Simulation summary

According to DFT-PBE, delta2-MoN has an electronic density of states near the Fermi level (within about 0.2 eV) of 0.487 states/eV per atom and a Fermi-surface average of vF of 6.841 10⁵ m/s.
According to DFT-PBE, a sheet of NbWS2Se2 has an electronic density of states near the Fermi level (within about 0.2 eV) of 0.549 states/eV per atom.
At the DFT (LDA) level, rhombohedral RhCo (R-3m, rhombohedral) shows an electronic density of states near the Fermi level (within about 0.2 eV) of 1.590 states/eV per atom, a Fermi-surface average of vF of 3.717 10⁵ m/s, an electron spin polarization in an energy window around EF of -0.65 % and a largest local spin magnetic moment μ_spin of 1.288 μB.
According to PBE+D3, rhombohedral CuAlOSe (R3m, rhombohedral) has an electronic density of states near the Fermi level (within about 0.2 eV) of 0.245 states/eV per atom and a Fermi-surface average of vF of 4.787 10⁵ m/s.
According to DFT-PBE, tetragonal TaZrC2 (P4/nmm, tetragonal) (remark: doubtful) has an electronic density of states near the Fermi level (within about 0.2 eV) of 0.244 states/eV per atom.
According to DFT-PBEsol, AgY2Ge2 (P4/mbm) (+1% biaxial strain in the (100) plane) (remark: doubtful: the average over energy may be far from the value at the Fermi level itself, and can even change the other way) has an electronic density of states near the Fermi level (within about 0.2 eV) of 0.498 states/eV per atom.
According to PW91, L10 NiCu (remark: doubtful) has an electronic density of states near the Fermi level (within about 0.2 eV) of 1.211 states/eV per atom.
At the DFT-PBEsol level, Ni shows an electronic density of states near the Fermi level (within about 0.2 eV) of 1.649 states/eV per atom, a Fermi-surface average of vF of 2.857 10⁵ m/s, an electron spin polarization in an energy window around EF of -79.51 %, a largest local spin magnetic moment μ_spin of 0.628 μB and a ΔE vs. BCC of -102.1 meV/atom. Experimentally, it has an ordered moment of 0.6 μB (fcc, for Ni, 0 K, neutron diffraction).
According to DFT-PBEsol, orthorhombic Bi (Pmma, orthorhombic) (relaxed from Pmma) (remark: doubtful) has an electronic density of states near the Fermi level (within about 0.2 eV) of 0.531 states/eV per atom.
According to DFT-PBE, hexagonal CdZn (P-6m2, hexagonal) has an electronic density of states near the Fermi level (within about 0.2 eV) of 0.263 states/eV per atom and a Fermi-surface average of vF of 12.67 10⁵ m/s.
According to DFT-PBE, Sn2Ge5C (P3m1) has an electronic density of states near the Fermi level (within about 0.2 eV) of 0.248 states/eV per atom.
According to LDA (VWN), ZrWMo (Imma) (-0.5% biaxial strain in the (001) plane) has an electronic density of states near the Fermi level (within about 0.2 eV) of 0.508 states/eV per atom.
At the DFT-PBE level, LaTi2SbO6 (Cm) shows an electronic density of states near the Fermi level (within about 0.2 eV) of 0.128 states/eV per atom.
At the DFT (LDA) level, tetragonal Pb2NbTiO6 (P4/mmm, tetragonal) shows an electronic density of states near the Fermi level (within about 0.2 eV) of 0.255 states/eV per atom and a largest local spin magnetic moment μ_spin of 0.001 μB.
According to DFT (LDA), B1 TaC (under uniaxial strain of -1% in the [111] direction) has an electronic density of states near the Fermi level (within about 0.2 eV) of 0.324 states/eV per atom and a Fermi-surface average of vF of 9.299 10⁵ m/s.
At the DFT-PBE level, trigonal Sn2GePb (P3m1, trigonal) shows an electronic density of states near the Fermi level (within about 0.2 eV) of 0.201 states/eV per atom and a Fermi-surface average of vF of 4.061 10⁵ m/s.
According to DFT-PBEsol, rhombohedral Au4GaSn (R3, rhombohedral) has an electronic density of states near the Fermi level (within about 0.2 eV) of 0.302 states/eV per atom.
According to DFT-PBE, orthorhombic In2GaS3 (Immm, orthorhombic) (-0.75% isotropic strain within the (001) plane) has an electronic density of states near the Fermi level (within about 0.2 eV) of 0.324 states/eV per atom, an E_strain of 0.724 meV/atom and an average of the two in-plane principal stresses (tension taken as positive) of -0.663 GPa.
According to DFT (LDA), rhombohedral AlAg (R-3m, rhombohedral) has an electronic density of states near the Fermi level (within about 0.2 eV) of 0.339 states/eV per atom and a Fermi-surface average of vF of 9.344 10⁵ m/s.
At the DFT-PBE level, MoAg (R-3m) shows an electronic density of states near the Fermi level (within about 0.2 eV) of 0.742 states/eV per atom and a Fermi-surface average of vF of 6.042 10⁵ m/s.
According to rev-vdW-DF2, trigonal Nb2SSe2Te (P3m1, trigonal) has an electronic density of states near the Fermi level (within about 0.2 eV) of 1.020 states/eV per atom.
At the GFN1-xTB (tight binding) level, orthorhombic Si2CGe (Pmn2_1, orthorhombic) ((001) in-plane biaxial strain of +1.5%, no out-of-plane cell relaxation) (remark: doubtful: it relaxed to a cell whose proportions differ from the given one's by over 8%) shows an electronic density of states near the Fermi level (within about 0.2 eV) of 0.055 states/eV per atom, an E_strain of 6.585 meV/atom and an average of the two in-plane principal stresses (tension taken as positive) of 4.236 GPa.
At the DFT-PBE level, L1₁-ordered PtCu shows an electronic density of states near the Fermi level (within about 0.2 eV) of 0.415 states/eV per atom and a Fermi-surface average of vF of 7.601 10⁵ m/s.
At the DFT-PBE level, CsCl-type ScAl (-2.4% isotropic strain within the (001) plane) shows an electronic density of states near the Fermi level (within about 0.2 eV) of 0.436 states/eV per atom, a Fermi-surface average of vF of 4.433 10⁵ m/s, an E_strain of 3.636 meV/atom and an average of the two in-plane principal stresses (tension taken as positive) of -1.023 GPa.
According to DFT-PBE, rhombohedral Si5C4Ge (R3m, rhombohedral) (remark: doubtful) has an electronic density of states near the Fermi level (within about 0.2 eV) of 0.120 states/eV per atom.
According to TPSS, orthorhombic FeCo3 (Pmm2, orthorhombic) ((001) in-plane biaxial strain of +1%, no out-of-plane cell relaxation) has an electronic density of states near the Fermi level (within about 0.2 eV) of 1.089 states/eV per atom, a Fermi-surface average of vF of 2.314 10⁵ m/s, an electron spin polarization in an energy window around EF of -69.90 % and a largest local spin magnetic moment μ_spin of 2.469 μB.
At the LAK level, tetragonal KLaRu2O6 (I-42m, tetragonal) (+0.75% isotropic strain within the (001) plane) shows an electronic density of states near the Fermi level (within about 0.2 eV) of 0.289 states/eV per atom, an electron spin polarization in an energy window around EF of -89.17 % and a largest local spin magnetic moment μ_spin of 1.426 μB.
According to DFT-PBEsol, orthorhombic AgTaNbMo3 (Cmm2, orthorhombic) has an electronic density of states near the Fermi level (within about 0.2 eV) of 0.798 states/eV per atom.
According to DFT (r2SCAN), B2 IrAl (under uniaxial strain of -3% in the [111] direction) (remark: doubtful) has an electronic density of states near the Fermi level (within about 0.2 eV) of 0.204 states/eV per atom.
According to DFT-PBEsol, tetragonal WMoO5 (I4mm, tetragonal) (at p = 5 GPa) has an electronic density of states near the Fermi level (within about 0.2 eV) of 0.379 states/eV per atom.
At the DFT-PBE level, Na (Im-3m) shows an electronic density of states near the Fermi level (within about 0.2 eV) of 0.461 states/eV per atom, a Fermi-surface average of vF of 10.74 10⁵ m/s, a direction-averaged ωp of 5.977 eV and a (ρλ)_avg over directions of 14.25 10⁻¹⁶ Ω m². Experiment gives Na (Im-3m) a plasma energy of 5.71 eV (bcc, optical).
According to DFT (r2SCAN), orthorhombic InAlSb2 (Amm2, orthorhombic) (under +1.5% shear between [100] and [010]) has an electronic density of states near the Fermi level (within about 0.2 eV) of 0.420 states/eV per atom and a shear stress component of 0.447 GPa.